DFT results

r²SCAN gives tetragonal CuHg2AlS4 in I-4, No. 82 an electronic contribution to the dielectric constant from r2SCAN of 8.32. r2SCAN+rVV10 gives geikielite (MgTiO3) in R-3 a total magnetic moment per atom of 0.00 μB per atom. r²SCAN gives the (102) face of orthorhombic ZrNbSi in Pnma, No. 62 a surface energy σ of 2.39 J/m^2. r²SCAN gives Y2Mo3Ge4 in P21/c a formation energy from the elements of -0.56 eV per atom. isotropic Eliashberg theory in r2SCAN predicts that tetragonal ScCuGa5 in P4/mmm, No. 123 has a Tc obtained from the isotropic Eliashberg equations with the r²SCAN functional of 2.2 K. r²SCAN gives the (221) face of cubic uranium trisilicide (USi3) in Pm-3m, No. 221 a surface energy σ of 1.43 J/m^2. HSE gives tetragonal cadmium silicon phosphide (CdSiP2) in I-42d, No. 122 a total magnetic moment per atom of 0.00 μB per atom. r2SCANh gives Tb2TiO5 in Pnma (remark: 4f levels left out) a calculated band gap of 4.88 eV. HSE gives monoclinic Cs2SiSe4 in C2/m, No. 12 a calculated band gap of 2.93 eV. r²SCAN predicts that tetragonal MnGaAl in P4/nmm, No. 129 has a bulk modulus B0 of 108 GPa. r²SCAN predicts that Y3IrGa3 in Cmcm has a shear modulus of 44 GPa and a Young's modulus E of 114 GPa. r²SCAN gives triclinic Cu2InAlSeS3 in P1, No. 1 an aa component of the lattice thermal conductivity tensor at room temperature (BTE with r2SCAN force constants) of 5.80 W m⁻¹ K⁻¹, a component of the lattice thermal conductivity tensor along b at room temperature (DFT-r2SCAN, BTE) of 5.54 W m⁻¹ K⁻¹, a r2SCAN BTE lattice thermal conductivity along c at room temperature of 5.60 W m⁻¹ K⁻¹, a mean free path above which phonons carry half of the heat at room temperature (Boltzmann transport, r²SCAN) of 170.7 nm, an isotopically pure average lattice thermal conductivity at room temperature (r2SCAN, BTE) of 5.67 W m⁻¹ K⁻¹ and a relative weight of four-phonon processes in the scattering of heat-conducting phonons at room temperature (r2SCAN Boltzmann transport) of 13.0 %.